r2SCAN meta-GGA gives Co7Cu5 (space group #156) a magnetic moment of 1.01 μB per atom.

mBEEF predicts that B2FeW2 (space group #127) (+1.5% uniaxial strain along [001]) has a magnetic moment of 0.40 μB per atom.